Calculated properties

formula  symmetry  system  method  remark  magnetic moment [μB/atom]
TiVO4  Pnc2  -3.6% equibiaxial strain in (100)  LDA+U  -  0.17
MnFeSe2  P-4m2  -  LDA  -  0.41
Fe7Co5Ni2  Cmmm  applied [100]–[001] shear of +6.75%  PBE  -  2.11
CoAg  R-3m  -  LDA  -  0.79
Sr2BiFeO6  Fm-3m  -  r2SCAN  not the ground state  0.50
Mn3Fe2O5  R-3m  -  PBE+U  -  2.30
CoAg2  Fm-3m  -  optB86b-vdW  -  0.58
TbCuIn  P-62m  -2.25% equibiaxial strain in (0001)  r2SCAN  -  2.16
Ni3Fe3Sn2  P-6m2  -  vdW-DF-C09  -  0.90
Co2Ni2PtSi3  Pm  on the lattice of Co2Ni2GeSi3  revPBE  -  0.12
Cr2MnSb3  P-3m1  -  LDA  -  1.28
La2CoO4  I4/mmm  +1.2% biaxial strain in the (001) plane  PBEsol  -  0.24